Computed values

* gas-phase ligand exchange between ScHBr2 and AlH3 to form ScH2Br and AlH2Br: ωB97X-D3(BJ) length of the newly formed Sc–H bond in the first product 1.80 angstrom, MBO(Sc–H) for the new bond in the first product 0.96, partial atomic charge (Hirshfeld) on Sc in product 1 0.69 e, newly formed Al–Br bond distance in product 2 2.25 angstrom, Mayer bond order (MBO) of the newly formed Al–Br bond in the second product 1.18, Hirshfeld (stockholder) charge on the second product's Al atom 0.49 e